DFT results

When the (11-20) surface of wurtzite InP (P63mc) (6.3 Å film) is calculated with r2SCAN, the E_vac − E_CBM is 4.13 eV. Measurements on InP (F-43m) find an electron affinity of 4.4 eV (approximate value).
We ran r2SCAN on the (110) surface plane of argutite (germanium dioxide) (12.7 Å thick film) and found that its E_vac − E_CBM is 6.46 eV.
When the (001) surface of Si (C2/m) (7.9 Å film, hydrogen-capped) is calculated with PBEsol, the E_vac − E_CBM is 4.02 eV.
We ran LAK on a sheet of BiSbSTe2 and found that its E_vac − E_CBM is 3.95 eV.
When the (100) surface of CdMnS2 (Pmn21) (6.1 Å film) is calculated with PBE, the E_vac − E_CBM is 4.25 eV.
When the (11-20) surface of CdZnSSe (P3m1) (4.1 Å film) is calculated with HSE06@PBE, the E_vac − E_CBM is 3.42 eV.
We ran PBE+D3(BJ) on the AlAs₂In₄Sb₃(010) surface (Cm) (4.5 Å thick film) and found that its E_vac − E_CBM is 3.42 eV.
When the rocksalt lithium hydride(110) surface (5.7 Å thick film) is calculated with PBE, the E_vac − E_CBM is 1.15 eV.